{"formula": "CeAsO3", "sg": "P21/c", "xc": "r²SCAN+rVV10", "theoretical VBM–CBM gap [eV]": 0.82}